We ran PBEsol on ScRu2As2 (space group I4/mmm) and found that its density of states within about 0.2 eV of the Fermi level is 0.454 states/eV per atom.

We ran rev-vdW-DF2 on rhombohedral titanium disulphide (TiS<sub>2</sub>) (space group R-3m) (pressurized to 1 GPa) and found that its density of states within about 0.2 eV of the Fermi level is 0.180 states/eV per atom and its mean Fermi velocity is 3.170 10⁵ m/s.